DFT results

1. Ti2N(111)–Au(001) interface: r²SCAN+rVV10 (remark: this method failed its lab check) work of separation 2.96 J/m², work of adhesion (lesser of the work of separation and twice the metal surface energy) 2.79 J/m², contact angle 0 °
2. L12 ThRh3(100)/tetragonal Ca4Sb2O(001): r²SCAN+rVV10 (remark: this method failed a lab check: work of separation) work of separation 2.21 J/m²
3. P63/m PrBr3(10-10) on R-3m Th3N4(0001): r²SCAN+rVV10 work of separation 0.24 J/m², closest atomic contact across the interface 3.08 angstrom, interface dipole barrier -0.16 eV
4. P-3m1 HfS2(0001) on R-3c TeO3(0001): r²SCAN+rVV10 work of separation 1.14 J/m², closest atomic contact across the interface 1.51 angstrom, interface dipole barrier -0.33 eV
5. La2SiO5(−101)–Ru(0001) interface: r²SCAN+rVV10 (remark: this method failed a lab check: a work of adhesion's change between two substrates) work of separation 1.35 J/m², work of adhesion (lesser of the work of separation and twice the metal surface energy) 1.35 J/m², contact angle 126 °
6. marcasite-type CuSe2(010)/rhombohedral KLaO2(10-14): r²SCAN+rVV10 (remark: this method failed a lab check: work of separation) work of separation 0.54 J/m²
7. cubic Cu3Au(110)/hexagonal CrSb(0001): r²SCAN+rVV10 work of separation 2.85 J/m², closest atomic contact across the interface 2.46 angstrom, interfacial contact potential 0.97 eV
8. P6422 TaSi2(0001) on R-3m Sb(0001): r²SCAN+rVV10 work of separation 1.57 J/m², closest atomic contact across the interface 2.58 angstrom, interfacial contact potential 0.15 eV